Simulation summary

crystal	space group	system	theory	remark	result
amorphous Si3N4 surface with 4.3 NH2 nm⁻² and 4.3 NH nm⁻²	-	reaction N-H* + Ru(tmm)(CO)3 → N-Ru(CO)3(tmm·H)* (Ru(tmm)(CO)3 = tricarbonyl(trimethylenemethane)ruthenium) at a full inhibitor layer of benzenethiol (bound by PhSH + NH2* → C6H5S* + NH3; 3.4 per nm²), less one molecule per cell,, in-plane cell area 1.16 nm², pressure of the gas 10 Pa	transition-state theory on HSE06-D3(BJ)//r2SCAN+rVV10	not checked against measurements; its edge-sharing tetrahedra may be unusually reactive; one patch of a glass that a learned potential made; the slab has a lower form; with estimated vibrations	k_B T² d ln k/dT for the reaction from the adsorbed state at 250 °C 1.55 eV; log10[k(250 °C)/s⁻¹] for the adsorbed precursor state reacting -1.7; log10 of the reverse rate constant in s⁻¹ at 250 °C 5.2; lg(r_f / s⁻¹) per site, reverse reaction excluded, T = 250 °C -10.6
HfZrO4 (HZO)	#7	Pt dopant on a Hf site (Pt_Hf), alloy with ordered site occupancies, energetically preferred defect structure taken separately for each charge	DD-r2SCAN	not checked against measurements	transition level ε(+/0) measured from the VBM 1.37 eV; pressure dependence of the (+1/0) level above E_V, d(E_T − E_V)/dP -6 meV/GPa; pressure derivative of the (+1/0) level depth below the conduction-band minimum 19 meV/GPa
gaseous Zn(nPr)Cl	-	-	PBE0-D3(BJ)	-	molecular dipole 2.92 D; energy of the highest occupied molecular orbital -7.96 eV; theoretical frontier orbital energy gap 7.33 eV; E_ZPE 248.1 kJ/mol; standard molar entropy S°_m(298 K) 364 J/(mol K); harmonic wavenumber of the most intense infrared absorption 3098 cm-1
alpha-alumina	#167	C dopant on an O site (C_O), charge -2, atom: C with 5 Al at 1.88 to 2.00 Å, part of the defect	r2SCAN	-	ground-state partial charge on carbon from Bader analysis -2.93 e
Ir (iridium)	#225	free-standing [111] NW (diameter 0.81 nm), temperature 300 K, axial current flow, 24 atoms in the 1D unit cell	r2SCAN	not checked against measurements; magnetic here, unlike the bulk, perhaps spuriously; functionals differ widely on its moments; another spin state competes; the k-mesh may miscount a channel	G_ball 1.83 G₀; ballistic conductance per unit cross-sectional area 0.275 ×10¹⁵ S/m²; ballistic conductance per unit area relative to bulk 0.146; (σ/τ)/(σ/τ)_bulk at equal constant τ 0.0224; max(G_up, G_down)/G_total in the ballistic limit 50 %
gaseous MoCp(CO)2(NO)	-	name: dicarbonyl(cyclopentadienyl)(nitrosyl)molybdenum	ωB97X-D3(BJ)	-	Hirshfeld atomic charge of Mo 0.36 e; Hirshfeld fragment charge of Cp -0.02 e; net Hirshfeld charge of each carbonyl (CO) ligand -0.07 e; Hirshfeld charge on the nitrosyl ligand -0.19 e
a-InGaO (In:Ga = 3:1)	-	O atom (bonded to 2 In and 1 Ga; 3.88 Å from the defect) at an O vacancy (charge +2; the missing O was bonded to 2 In and 1 Ga; nearest metals In at 2.4 Å, In at 2.5 Å, Ga at 3.0 Å, In at 3.2 Å and Ga at 3.4 Å)	r2SCAN	such values missed their lab check; a learned potential made the glass	¹⁷O quadrupole coupling C_Q (eQV_zz/h) 4.64 MHz; asymmetry parameter of the nuclear quadrupole interaction 0.76
unsupported 6-cation-layer (001) slab cleaved from ferroelectric o-HfO2 (Pca21)	-	c is the polar axis, 1 O per 26 Å² exchanged for Cl on each surface (2 Cl per O), faces assigned from the as-cleaved polarization	r2SCAN+rVV10	not checked against measurements; the film left that phase as it relaxed, and what it became depends on the search	excess stress per surface in the direction of the 5.01 Å cell edge (positive values tensile) -8.42 N/m; surface excess stress per side of the slab, at right angles to the 5.01 Å cell axis (negative if compressive) -6.26 N/m; absolute excess shear stress per surface along the 5.01 Å lattice vector 0.41 N/m
a-GaZnO (Ga:Zn = 2:1)	-	Ga atom (neighbours O at 1.83, 1.87, 1.89 and 1.96 Å; nearest metal Zn at 2.76 Å; 1.63 Å from the defect) at an O vacancy (charge +1; the missing O was bonded to 3 Ga; nearest metals Ga at 1.6 Å, Ga at 1.8 Å, Ga at 1.9 Å, Ga at 3.3 Å and Zn at 3.5 Å)	LAK on r2SCAN geometries	a learned potential made the glass; it may ionize in a larger cell; this form is never the stable one in HSE06	s-like net spin within the atom's PAW radius 0.023 electrons; n_p↑ − n_p↓ within the atomic PAW sphere 0.023 electrons; local d spin magnetization in the PAW sphere 0.008 electrons
gas-phase dissociation CuF(vtms) → Cu(vtms) + F	-	vtms: vinyltrimethylsilane	B2GP-PLYP-D3(BJ)//ωB97X-D3(BJ)	not checked against measurements	dissociation energy at 0 K 5.86 eV
HfSiO4 (hafnium silicate)	#141	B dopant on a Si site (B_Si), charge -1, atom: Hf with 8 O at 2.11 to 2.38 Å, 2.8 Å from the defect	HSE06 ΔSCF on r2SCAN geometries	such values missed their lab check, which had only other elements; the frozen core may make Hf's shifts 10 to 20% too large	Hf 4f BE shift vs. pristine crystal -0.50 eV
the aqueous conversion of [Zn(HO2)3(H2O)2]⁻ (trigonal bipyramidal, singlet, ligand bound by 3 O, protonated at O ×3) to [Zn(HO2)2(H2O2)(OH)]⁻ (tetrahedral, singlet, ligand bound by 2 O and 1 OH, protonated at O ×3 and coordinated O)	-	balanced by liquid water; ligand, in any protonation state: peroxide	PBE0-D3(BJ)/SMD//B3LYP-D4 with no outer waters	not checked against measurements	standard Gibbs free energy change at 25 °C -10.1 kJ/mol
NH3-induced splitting of Si(GeH3)(OH)2-GeH3 (SiGe model cluster) at its Si–Ge bond under aqueous conditions	-	plus 3 explicit H2O, etchant conc. 1 M, proceeding associatively	ωB97M-V/SMD//B3LYP-D4	this method missed its lab check; in ωB97M-V/SMD it lies below a neighboring minimum, so is no barrier from that side; the vibrations don't confirm a saddle	Gibbs free energy of TS2 (Si–Ge bond cleavage) relative to the separated reactants at 25 °C 67.8 kJ/mol
ZnInGaO4	R3m	Al on Zn's site	DD-RSH-CAM	a further charge may be stable; this method missed its lab check	highest stable defect charge state 1 e; lowest thermodynamically stable charge state 0.00 e
a-PtSi	-	quenched from the melt	PBEsol	a learned potential made the glass	smallest distance between two platinum atoms 2.63 Å; shortest Pt–Si distance 2.26 Å; smallest distance between two silicon atoms 2.33 Å
reaction of the HF2⁻ anion with Ge(OH)F2–OGe(OH)3 (model compound for GeO2) that cleaves the Ge–O linkage in water	-	plus 3 explicit H2O, etchant conc. 1 M, proceeding associatively	PBE0-D3(BJ)/SMD//B3LYP-D4	this method missed its lab check	Gibbs free energy change for forming the third intermediate (adduct) from the isolated reactants at 25 °C -38.3 kJ/mol; G_rel of the 4th TS (Ge–O bond-breaking step, 25 °C, separated reactants as reference) -20.4 kJ/mol; ΔG of the product complex vs. separated reactants (25 °C) -47.9 kJ/mol